Formula & Symmetry & System & Method & Remark & Result \\
\hline
CdGaBiTe & R3m, #160 & - & r2SCAN meta-GGA & without LO-TO splitting & top zone-centre optical mode 186 cm-1 \\
La$_{4}$Ni$_{2}$Zn$_{2}$BC & I4/mmm, #139 & - & r2SCAN meta-GGA & - & lowest zone-centre optic mode frequency (negative when imaginary) 24.00 cm-1 \\
Cd4SbAsCl2 & I-4 & - & HSE06 hybrid DFT & - & atomic volume 31.7 Å3/atom \\
K$_{2}$ZnO$_{2}$ & Ibam, #72 & - & r2SCAN meta-GGA & - & static dielectric constant ε$_{0}$ 11.8 \\
K$_{2}$CdSnBi$_{2}$ & P3m1, #156 & - & DFT (PBEsol) & - & elastic stiffness c11 36.61 GPa; elastic stiffness c12 18.89 GPa; elastic stiffness c13 8.71 GPa; elastic stiffness c33 23.48 GPa; elastic stiffness c44 -0.42 GPa \\
V$_{4}$WRu & P4/mmm, #123 & - & MACE-MPA-0 (machine-learned potential) & - & elastic stiffness c44 87.69 GPa; Poisson's ratio (Voigt–Reuss–Hill average) 0.337; isotropic aggregate V$_{P}$ 6.401 km/s; transverse wave speed c$_{T}$ in a polycrystalline solid 3.174 km/s; elastic Debye temperature θ$_{D}$ 440.2 K \\
Cs$_{3}$TeH & Pm$\bar{3}$m, #221 & - & rSCAN & doubtful: it includes the strain energy of another functional's geometry & formation energy from the elements -0.81 eV per atom \\
RuRh$_{2}$Al$_{3}$ & P4/mmm, #123 & keeping the RuCo$_{2}$Al$_{3}$ lattice & DFT (PBEsol) & - & out-of-plane (c-axis) ρλ product 17.71 10⁻¹⁶ Ω m² \\
K$_{3}$NaH$_{2}$O$_{2}$Cl$_{2}$ & Pm, #6 & - & MACE-MPA-0 (machine-learned potential) & - & transverse wave speed c$_{T}$ in a polycrystalline solid 1.939 km/s; elastic Debye temperature θ$_{D}$ 235.2 K \\
BaMg2N2 & P-3m1 & at 12 GPa & HSE06 hybrid DFT & - & calculated VBM–CBM gap 1.82 eV \\
Hf$_{2}$GaAl$_{3}$ & R$\bar{3}$m, #166 & - & DFT (PBEsol) & - & lowest zone-centre optic mode frequency (negative when imaginary) 103.8 cm-1 \\
ZnTiGa2 & P4/mmm & on the lattice of MgTiGa2 & HSE03 & - & DOS near E$_{F}$ (about ±0.2 eV) 0.268 states/eV per atom; mean Fermi velocity ⟨v$_{F}$⟩ 7.507 10⁵ m/s \\